Computed values

K5AsS4Br2 [Amm2] | r2SCAN+rVV10 | volume: 32.1 Å³/atom
Ag8Te [I4/mmm] | r2SCAN | volume: 18.6 Å³/atom
AuNbS2 [P63/mmc] | r2SCAN | volume: 18.8 Å³/atom
LaPd6Au6 [Immm] | r2SCAN | volume: 17.9 Å³/atom